Computed values

At the B2GP-PLYP-D3(BJ)//ωB97X-D3(BJ) level, the gas-phase dissociative electron attachment e⁻ + B(GeH3)Cl2 → BCl2⁻ + GeH3 (remark: not checked against measurements) shows a thermodynamic threshold (T = 0 K) of 2.24 eV.

According to PBE0-D3(BJ)//ωB97X-D3(BJ), dissociative ionization of gaseous VS by electron impact to give V + S⁺ + 2 e⁻ (remark: not checked against measurements; a ground state's spin is unsure) has a thermodynamic threshold (T = 0 K) of 15.10 eV.

At the PBE0-D3(BJ)//ωB97X-D3(BJ) level, the gas-phase dissociative electron attachment e⁻ + SiMe3(tBu) → SiMe2(tBu)⁻ + CH3 (remark: not checked against measurements) shows a thermodynamic threshold (T = 0 K) of 2.94 eV.

According to ωB97M-V//ωB97X-D3(BJ), the gas-phase ion-pair formation e⁻ + MnOCl → MnCl⁺ + O⁻ + e⁻ (remark: not checked against measurements; spin-contaminated) has a thermodynamic threshold (T = 0 K) of 10.33 eV.